Calculated properties

With DFT (r2SCAN), we obtain for BiGa2RuO8 (Cmmm) a maximum phonon frequency of 770 cm^-1, a phonon band center of 374 cm^-1, a T_D derived from the average phonon frequency of 717 K, a max. phononic bandgap width of 0 cm^-1, an E_ZPE of 69.5 meV per atom and a mass-specific isochoric heat capacity at 298 K of 0.389 J g⁻¹ K⁻¹.

Calculations on In3GaN4 (Cm, #8) with DFT (r2SCAN) yield a maximum phonon frequency of 647 cm^-1, a highest longitudinal-optic mode frequency at the Brillouin zone centre of 636 cm^-1, a phonon band center of 351 cm^-1, a T_D derived from the average phonon frequency of 672 K, a max. phononic bandgap width of 165 cm^-1 and an E_ZPE of 65.2 meV per atom.

With DFT (r2SCAN), we obtain for BaAg2F8 (I-4, #82) a maximum phonon frequency of 642 cm^-1, a highest longitudinal-optic mode frequency at the Brillouin zone centre of 637 cm^-1, a phonon band center of 249 cm^-1, a T_D derived from the average phonon frequency of 477 K, a max. phononic bandgap width of 191 cm^-1 and an E_ZPE of 46.2 meV per atom.

With DFT (r2SCAN), we obtain for Li2CeN2 (P-3m1, #164) a maximum phonon frequency of 647 cm^-1, a highest longitudinal-optic mode frequency at the Brillouin zone centre of 638 cm^-1, a phonon band center of 336 cm^-1, a T_D derived from the average phonon frequency of 644 K, a max. phononic bandgap width of 0 cm^-1 and an E_ZPE of 62.4 meV per atom.

With DFT (r2SCAN), we obtain for BaZr2O5 (C2/m, #12) a maximum phonon frequency of 812 cm^-1, a highest longitudinal-optic mode frequency at the Brillouin zone centre of 803 cm^-1, a phonon band center of 315 cm^-1, a T_D derived from the average phonon frequency of 604 K, a max. phononic bandgap width of 0 cm^-1 and an E_ZPE of 58.5 meV per atom.

With DFT (r2SCAN), we obtain for Ba3Nb2O7 (I4/mmm, #139) (remark: may be too low, without LO-TO splitting) a maximum phonon frequency of 664 cm^-1.

With r2SCAN+U, we obtain for CoIn2GeO6 (R3, #146) a maximum phonon frequency of 672 cm^-1, a highest longitudinal-optic mode frequency at the Brillouin zone centre of 666 cm^-1, a phonon band center of 355 cm^-1, a T_D derived from the average phonon frequency of 682 K, a max. phononic bandgap width of 9 cm^-1 and an E_ZPE of 66.1 meV per atom.

With DFT (r2SCAN), we obtain for LiMgAsO4 (Pnma, #62) a maximum phonon frequency of 923 cm^-1, a highest longitudinal-optic mode frequency at the Brillouin zone centre of 923 cm^-1, a phonon band center of 407 cm^-1, a T_D derived from the average phonon frequency of 781 K, a max. phononic bandgap width of 200 cm^-1 and an E_ZPE of 75.7 meV per atom.